Calculated properties

Formula & Symmetry & Theory & Remark & Result \\
\hline
monoclinic HgI$_{3}$ (mercury iodide) & C2 & r2SCAN+rVV10 & - & B 10.3 GPa \\
tetragonal Y$_{2}$Pd$_{3}$PtSi$_{4}$ (yttrium palladium platinum silicide) & P-4m2 & r²SCAN & - & EFG V$_{zz}$ (Y) 2.10 ×10²¹ V/m²; asymmetry parameter η of the Y EFG tensor 0.24 \\
Nb2RuTe4 & C2/m & r²SCAN & - & stiffness matrix element C$_{44}$ 48.2 GPa; stiffness matrix element C$_{55}$ 50.5 GPa; stiffness matrix element C$_{66}$ 49.8 GPa; stiffness matrix element C$_{15}$ -8.6 GPa; stiffness matrix element C$_{25}$ 18.3 GPa; stiffness matrix element C$_{35}$ 14.1 GPa \\
orthorhombic intermetallic HfZr$_{3}$Bi$_{2}$ & Cmmm & r²SCAN & - & energy width ΔE of the hyperbolic window 0.00 eV; average interband ε₂ between 800 and 2500 nm 38 \\
triclinic CuC$_{2}$S$_{2}$O$_{6}$F$_{6}$ & P-1 & r2SCAN+rVV10 & - & stiffness matrix element C$_{45}$ 1.2 GPa; stiffness matrix element C$_{46}$ -1.1 GPa; stiffness matrix element C$_{56}$ -0.3 GPa \\
monoclinic La$_{4}$RhTe$_{2}$Se & P2/m & r2SCAN+rVV10 & - & interband ε$_{2}$ at 3 eV 8.1; interband ε$_{2}$ at 5 eV 9.6 \\
orthorhombic Li$_{2}$Ba$_{4}$Cd$_{3}$As$_{6}$ (lithium barium cadmium arsenide) & Cmcm & r2SCAN+rVV10 & - & shortest As–As bond length 2.50 Å; shortest Li–As distance 2.57 Å; shortest Cd–As distance 2.71 Å; shortest Ba–As distance 3.27 Å \\
monoclinic Lu$_{2}$Mo$_{4}$O$_{15}$ (lutetium molybdenum oxide) & P2$_{1}$/c & r²SCAN & - & conduction-band effective mass 4.50 m_e \\
rhombohedral intermetallic Mg$_{12}$RuIn$_{6}$ & R-3 & r²SCAN & - & CIELAB lightness L* 89; CIE a* 0.00; CIELAB b* -1; C* (CIELAB color) 1 \\
tetragonal Y$_{2}$FeAuC (yttrium iron gold carbide) & P4/mmm & r²SCAN & - & Re(ε) at 633 nm 6.2; Im(ε) at 633 nm 18 \\
orthorhombic intermetallic Sr$_{3}$Ga$_{3}$Al$_{8}$ & Immm & r²SCAN & - & energy width ΔE of the hyperbolic window 0.00 eV; average interband ε₂ between 800 and 2500 nm 38 \\
tetragonal LaPdCuSb$_{2}$ (lanthanum palladium copper antimonide) & P4/nmm & r²SCAN & - & Cu 3d orbital occupancy per atom 9.7; centroid of the occupied Cu 3d PDOS (E$_{F}$ = 0) -3.68 eV; Sb 5s orbital occupancy per atom 1.6; centroid of the occupied Sb 5s PDOS (E$_{F}$ = 0) -9.86 eV; Sb 5p orbital occupancy per atom 3.6; centroid of the occupied Sb 5p PDOS (E$_{F}$ = 0) -3.54 eV \\
tetragonal RbHgF (rubidium mercury fluoride) & P4/nmm & r2SCAN+rVV10 & - & shortest Rb–F distance 2.74 Å; shortest Hg–F distance 2.88 Å \\
monoclinic Y$_{2}$Ta$_{2}$C$_{3}$ (yttrium tantalum carbide) & C2/m & r²SCAN & metallic, and in good metals electrons carry most of the heat & K/μ 1.70; longitudinal elastic wave velocity (v$_{l}$) 5.64 km s⁻¹; transverse wave speed c$_{T}$ 3.24 km s⁻¹; mean sound speed 3.60 km s⁻¹; Debye characteristic temperature 428 K; κ$_{min}$ 1.1 W/mK \\
YBiO4 & P21/c & HSE06 & - & computed electronic band gap 2.26 eV \\
Sc2Pd2Zn3 & C2/m & r²SCAN & metallic, and in good metals electrons carry most of the heat & K/μ 2.96; longitudinal elastic wave velocity (v$_{l}$) 4.73 km s⁻¹; transverse wave speed c$_{T}$ 2.28 km s⁻¹; mean sound speed 2.57 km s⁻¹; Debye characteristic temperature 299 K; κ$_{min}$ 0.79 W/mK \\
monoclinic Na$_{3}$Ag$_{3}$CuCl$_{8}$ (sodium silver copper chloride) & C2/m & HSE06 & - & computed electronic band gap 2.01 eV \\
monoclinic Ba$_{6}$PS$_{2}$I$_{3}$ & C2/m & r2SCAN+rVV10 & - & I 5p orbital occupancy per atom 5.7; centroid of the occupied I 5p PDOS (E$_{F}$ = 0) -5.46 eV \\
rhombohedral intermetallic Rh$_{4}$Zn$_{3}$Sn & R-3m & r²SCAN & - & stiffness matrix element C$_{11}$ 318 GPa; stiffness matrix element C$_{12}$ 138 GPa; stiffness matrix element C$_{13}$ 124 GPa; stiffness matrix element C$_{33}$ 322 GPa; stiffness matrix element C$_{44}$ 73.7 GPa; stiffness matrix element C$_{14}$ -20.0 GPa \\
tetragonal Ra$_{2}$YCr$_{3}$O$_{8}$ (radium yttrium chromium oxide) & P4/mmm & r2SCAN+U & - & N_6d(E$_{F}$) of Ra in states/(eV·Ra atom) 0.032; N_4d(E$_{F}$) of Y in states/(eV·Y atom) 0.051; N_3d(E$_{F}$) of Cr in states/(eV·Cr atom) 0.28; N_2p(E$_{F}$) of O in states/(eV·O atom) 0.084 \\
CaPdCu4 & P-6m2 & r²SCAN & - & shortest Cu–Cu bond length 2.48 Å; shortest Pd–Cu distance 2.55 Å; shortest Ca–Pd distance 2.93 Å \\
rhombohedral NaZnHSe & R-3m & r²SCAN & - & splitting of the top two valence bands 0.16 eV \\
Sr5Bi3F & I4/mcm & r2SCAN+rVV10 & - & shortest Sr–F distance 2.48 Å; shortest Sr–Bi distance 3.28 Å \\
orthorhombic TlZr$_{2}$TaO$_{8}$ (thallium zirconium tantalum oxide) & Cmmm & r2SCAN shifted to the HSE06 gap & - & refractive index n along [100] at λ = 589 nm 2.19; refractive index n along [010] at λ = 589 nm 2.17; n$_{c}$(589 nm) 2.30 \\
orthorhombic intermetallic Sr$_{3}$MgGa & Cmcm & r²SCAN & - & heat of formation -0.17 eV per atom \\
orthorhombic intermetallic EuPdIn$_{4}$ & Cmcm & r²SCAN & - & Fermi-level density of states 0.40 per eV per atom \\
C14H10CdN6S2 & P-1 & r2SCAN+rVV10 & - & electron effective mass at 3° from the a axis 1.2 m_e; effective mass of electrons at an angle of 14° to the crystallographic c axis 7.4 m_e; m$_{e}$* at 3° from the (010) plane normal 30 m_e \\
monoclinic intermetallic Ca$_{2}$CuAu & P2$_{1}$/m & r²SCAN & - & Re(ε) at 633 nm -5.1; Im(ε) at 633 nm 11 \\
tetragonal TlAgI$_{2}$ (thallium silver iodide) & I4/mcm & r2SCAN+rVV10 & - & mean net atomic charge of Tl from Bader analysis 0.61 e; mean net atomic charge of Ag from Bader analysis 0.34 e; mean net atomic charge of I from Bader analysis -0.47 e \\
Pd6PtAg & Fm-3m & r²SCAN & - & interband ε$_{2}$ at 0.5 eV 95; interband ε$_{2}$ at 0.75 eV 56; interband ε$_{2}$ at 1 eV 36; interband ε$_{2}$ at 1.25 eV 30; interband ε$_{2}$ at 1.5 eV 22; interband ε$_{2}$ at 2 eV 15 \\
CaYGa & Pnma & r²SCAN & - & EFG V$_{zz}$ (Ga) 2.58 ×10²¹ V/m²; asymmetry parameter η of the Ga EFG tensor 0.58; magnitude of C$_{Q}$(Ga) 10.7 MHz; highest Ga NQR frequency 5.62 MHz \\
Tl2LaMnBr8 & P-1 & r2SCAN+U+rVV10 & - & effective mass of holes at an angle of 14° to [011] 1.1 m_e; effective mass of holes at an angle of 8° to [01−1] 1.2 m_e; hole effective mass m$_{h}$* at 8° from [100] 6.3 m_e \\